[r²SCAN] Al1 Ho1 Mn1 (space group No. 74): formation energy from the elements = -0.39 eV/atom
[r²SCAN] Ca1 Co4 Y1 (space group No. 216): magnetic moment = 0.82 Bohr magnetons per atom
[r2SCAN+DMFT at 600 K with a fixed double counting, paramagnetic, from the conductivity under 0.5 eV] B4 Mn2 W1 (space group No. 71): effective plasma frequency ω_p from the DMFT optical spectral weight below 0.5 eV = 4.78 eV
[r²SCAN] B1 Ru3 Zr1 (space group No. 221): formation energy from the elements = -0.50 eV/atom
[r2SCAN, for the best-conducting or the mean polarisation] PrIrSb (space group Pnma) (remark: above a zero of ε1 at 1.52 eV that is too damped to count): lowest plasmon energy for the electric field along the most conductive direction or averaged over directions = 15.56 eV
[r²SCAN] Cu3 Nb1 S2 Se2 (space group No. 35): magnetic moment = 0.00 Bohr magnetons per atom
[r²SCAN] In2 Sb1 Ti5 (space group No. 139): ρ = 6.70 g/cm3, energy relative to the most stable decomposition products = 12 meV per atom, E_coh = 4.19 eV/atom, density of states at the Fermi level = 0.80 per eV per atom
[r2SCAN, for the best-conducting or the mean polarisation] Hf4N (space group Cmce) (remark: above a zero of ε1 at 0.34 eV that is too damped to count): lowest plasmon energy for the electric field along the most conductive direction or averaged over directions = 16.67 eV
[r²SCAN] SrCu4As2 (space group R-3m): current spin polarization (I_maj − I_min)/(I_maj + I_min) = 0.00 %, minimum directional plasma frequency = 2.58 eV, largest principal value of the plasma frequency tensor = 2.88 eV, ρλ product = 35.0 10⁻¹⁶ Ω m², resistivity times electron mean free path along the axis where the product is smallest = 32.8 10⁻¹⁶ Ω m², ρ_0λ along the worst transport axis = 40.5 10⁻¹⁶ Ω m²
[r²SCAN] Ge3 Te4 (space group No. 62): formation energy from the elements = 0.01 eV/atom
[r²SCAN] tantalum oxyphosphate (TaO(PO4)) (space group No. 62): magnetic moment = 0.00 Bohr magnetons per atom
[r2SCAN+U] Cr1 O3 V1 (space group No. 161): computed band gap = 1.54 eV
[Boltzmann equation in r2SCAN, with Zn's mass set to 112.4] defect chalcopyrite zinc aluminum selenide, temperature: 300, grain: 20, mass of: Zn, mass: 112.4: Tr(κ_ph)/3 at T = 300 K from the phonon Boltzmann equation at the r2SCAN level, with one atomic species assigned a different mass = 7.60 W/m·K, lattice thermal conductivity along the most conductive direction at 300 K (BTE, r2SCAN, atomic mass of one element changed) = 8.21 W/m·K, lowest directional κ_L at 300 K (r2SCAN, phonon BTE, mass of one element altered) = 7.30 W/m·K, lattice thermal conductivity anisotropy κ_max/κ_min at 300 K with one element's mass changed (BTE, r2SCAN) = 1.12, κ_lat (avg., isotopically pure, 300 K, r2SCAN-BTE, mass of one element modified) = 7.92 W/m·K, average phonon linewidth-to-frequency ratio at 300 K from the r2SCAN Boltzmann transport equation with the mass of one element modified = 0.80 %
[r2SCAN with the gap of HSE06, with independent particles] spinel cobalt rhodite: extinction coefficient k of the film at 248 nm = 1.37, film RI at 248 nm = 2.39
[r2SCAN+rVV10] O3 Pt1 Zn1 (space group No. 161): ρ = 9.77 g/cm3, E_coh = 4.31 eV/atom
[HSE06+D3] Ca2 Ga2 S4 Se1 (space group No. 164): formation energy from the elements = -1.44 eV/atom
[HSE06] Gd2ZrO5 (space group Cmcm): phonon mean free path at 50% cumulative lattice thermal conductivity at 300 K (BTE, HSE06) = 67.9 nm, relative weight of the four-phonon channel in the scattering of phonons that carry heat, from HSE06-based Boltzmann transport at 300 K = 4.7 %
[Boltzmann equation in r2SCAN, with Cd's mass set to 207] Al4 Cd1 O7 (space group No. 15), temperature: 300, mass of: Cd, mass: 207.0: coherence fraction κ_C/(κ_P + κ_C) at 300 K from r2SCAN BTE calculations with one element's mass modified = 7.32 %, four-phonon contribution to the total scattering rate of heat-carrying phonons at 300 K with one element's mass modified (BTE, r2SCAN) = 5.2 %, Λ_50 at 300 K (phonon BTE, r2SCAN, mass of one element changed) = 59.7 nm, r2SCAN phonon thermal conductivity in the a direction at 300 K from Boltzmann transport theory with one element's mass artificially altered = 6.55 W/m·K, r2SCAN lattice thermal conductivity κ_lat in the b direction at 300 K from the Boltzmann transport equation with one element's mass altered = 6.77 W/m·K, κ_ph ∥ c (300 K, phonon BTE, DFT-r2SCAN, modified mass for one element) = 9.31 W/m·K
[r2SCAN+U] Mn2FeSbO6 (space group P21/c) (remark: without scattering by spins): BTE-calculated LTC along the a axis at 300 K using r2SCAN+U = 3.08 W/m·K, lattice contribution to the thermal conductivity along b at 300 K (Peierls–Boltzmann equation, r2SCAN with a Hubbard U correction) = 3.37 W/m·K, c-axis lattice thermal conductivity at 300 K from the Boltzmann transport equation with r2SCAN+U = 3.30 W/m·K, lattice thermal conductivity along the most conductive direction at 300 K (BTE, r2SCAN+U) = 3.37 W/m·K, orientation-averaged κ_ph at 300 K with all elements monoisotopic (Boltzmann transport, r2SCAN with a Hubbard U correction) = 3.27 W/m·K
[r2SCAN+rVV10] cupric chloride (CuCl2) (space group No. 2): incompressibility = 23 GPa
[r2SCAN+rVV10] Ga4GeSb2Te (space group I-42m): ρ = 5.48 g/cm3, energy relative to the most stable decomposition products = 5 meV per atom, E_coh = 3.23 eV/atom
[r2SCAN+rVV10] silicon monoselenide (SiSe) (space group No. 36): phonon mean free path at 50% cumulative lattice thermal conductivity at 300 K (BTE, r2SCAN) = 26.8 nm, Γ_4ph/Γ_total of heat-carrying phonons at 300 K (r2SCAN, BTE) = 15.3 %
[r²SCAN] B1 Li1 Si1 (space group No. 216): volume per atom = 10.4 A^3/atom
[r2SCAN+rVV10] Cu1 Ge3 Y2 (space group No. 69): ρ = 6.47 g/cm3, energy relative to the most stable decomposition products = 15 meV per atom, E_coh = 4.93 eV/atom, density of states at the Fermi level = 0.26 per eV per atom